{"compound": "C7H14CuN4S2", "space_group": "P2_1", "method": "r2SCAN+rVV10", "mean atoms-in-molecules (AIM) charge on Cu [e]": 1.11, "mean atoms-in-molecules (AIM) charge on C [e]": 0.32, "mean atoms-in-molecules (AIM) charge on N [e]": -1.25, "mean atoms-in-molecules (AIM) charge on H [e]": 0.10, "mean atoms-in-molecules (AIM) charge on S [e]": 0.17}
{"compound": "La2NiGeN", "space_group": "P21/m", "method": "DFT-r2SCAN", "mean atoms-in-molecules (AIM) charge on La [e]": 1.61, "mean atoms-in-molecules (AIM) charge on Ni [e]": -0.33, "mean atoms-in-molecules (AIM) charge on Ge [e]": -1.22, "mean atoms-in-molecules (AIM) charge on N [e]": -1.66}
{"compound": "Nb3Mo3Si2", "space_group": "R32", "method": "DFT-r2SCAN", "mean atoms-in-molecules (AIM) charge on Nb [e]": 0.72, "mean atoms-in-molecules (AIM) charge on Mo [e]": -0.10, "mean atoms-in-molecules (AIM) charge on Si [e]": -0.93}
{"compound": "LiAsF6·H2O", "space_group": "Imma", "method": "DFT-r2SCAN", "mean atoms-in-molecules (AIM) charge on Li [e]": 0.92, "mean atoms-in-molecules (AIM) charge on H [e]": 0.63, "mean atoms-in-molecules (AIM) charge on As [e]": 3.28, "mean atoms-in-molecules (AIM) charge on O [e]": -1.24, "mean atoms-in-molecules (AIM) charge on F [e]": -0.70}
{"compound": "NbPt12Zn3", "space_group": "P4/mmm", "method": "DFT-r2SCAN", "mean atoms-in-molecules (AIM) charge on Nb [e]": 1.75, "mean atoms-in-molecules (AIM) charge on Pt [e]": -0.34, "mean atoms-in-molecules (AIM) charge on Zn [e]": 0.79}
{"compound": "TlBa2CuHgO5", "space_group": "I4mm", "method": "r2SCAN+U", "mean atoms-in-molecules (AIM) charge on Tl [e]": 0.82, "mean atoms-in-molecules (AIM) charge on Ba [e]": 1.56, "mean atoms-in-molecules (AIM) charge on Cu [e]": 1.16, "mean atoms-in-molecules (AIM) charge on Hg [e]": 0.71, "mean atoms-in-molecules (AIM) charge on O [e]": -1.16}
{"compound": "HfTi3Se", "space_group": "Pnma", "method": "DFT-r2SCAN", "mean atoms-in-molecules (AIM) charge on Hf [e]": 0.51, "mean atoms-in-molecules (AIM) charge on Ti [e]": 0.41, "mean atoms-in-molecules (AIM) charge on Se [e]": -1.74}
{"compound": "Rb2KAgCl4", "space_group": "Cmcm", "method": "r2SCAN+rVV10", "mean atoms-in-molecules (AIM) charge on Rb [e]": 0.84, "mean atoms-in-molecules (AIM) charge on K [e]": 0.88, "mean atoms-in-molecules (AIM) charge on Ag [e]": 0.53, "mean atoms-in-molecules (AIM) charge on Cl [e]": -0.77}
{"compound": "Li2TaNbO4", "space_group": "P-6m2", "method": "DFT-r2SCAN", "mean atoms-in-molecules (AIM) charge on Li [e]": 0.91, "mean atoms-in-molecules (AIM) charge on Ta [e]": 1.85, "mean atoms-in-molecules (AIM) charge on Nb [e]": 1.79, "mean atoms-in-molecules (AIM) charge on O [e]": -1.36}
{"compound": "Rb2PbBr3Cl", "space_group": "Immm", "method": "r2SCAN+rVV10", "mean atoms-in-molecules (AIM) charge on Rb [e]": 0.88, "mean atoms-in-molecules (AIM) charge on Pb [e]": 1.21, "mean atoms-in-molecules (AIM) charge on Br [e]": -0.74, "mean atoms-in-molecules (AIM) charge on Cl [e]": -0.75}
{"compound": "Ca5In4Al", "space_group": "P4/mmm", "method": "DFT-r2SCAN", "mean atoms-in-molecules (AIM) charge on Ca [e]": 1.30, "mean atoms-in-molecules (AIM) charge on In [e]": -1.30, "mean atoms-in-molecules (AIM) charge on Al [e]": -1.30}
{"compound": "BaV12S16", "space_group": "Cm", "method": "DFT-r2SCAN", "mean atoms-in-molecules (AIM) charge on Ba [e]": 1.61, "mean atoms-in-molecules (AIM) charge on V [e]": 1.41, "mean atoms-in-molecules (AIM) charge on S [e]": -1.16}
{"compound": "NdRu4P12", "space_group": "Im-3", "method": "DFT-r2SCAN", "mean atoms-in-molecules (AIM) charge on Nd [e]": 1.78, "mean atoms-in-molecules (AIM) charge on Ru [e]": 0.05, "mean atoms-in-molecules (AIM) charge on P [e]": -0.17}
{"compound": "La2FePtSi4", "space_group": "Amm2", "method": "DFT-r2SCAN", "mean atoms-in-molecules (AIM) charge on La [e]": 1.48, "mean atoms-in-molecules (AIM) charge on Fe [e]": 0.06, "mean atoms-in-molecules (AIM) charge on Pt [e]": -1.64, "mean atoms-in-molecules (AIM) charge on Si [e]": -0.34}
{"compound": "Cs2KMoCl6", "space_group": "Fm-3m", "method": "r2SCAN+U+rVV10", "mean atoms-in-molecules (AIM) charge on Cs [e]": 0.89, "mean atoms-in-molecules (AIM) charge on K [e]": 0.84, "mean atoms-in-molecules (AIM) charge on Mo [e]": 1.77, "mean atoms-in-molecules (AIM) charge on Cl [e]": -0.73}
{"compound": "MnNiPtIn", "space_group": "F-43m", "method": "DFT-r2SCAN", "mean atoms-in-molecules (AIM) charge on Mn [e]": 0.85, "mean atoms-in-molecules (AIM) charge on Ni [e]": -0.21, "mean atoms-in-molecules (AIM) charge on Pt [e]": -1.30, "mean atoms-in-molecules (AIM) charge on In [e]": 0.65}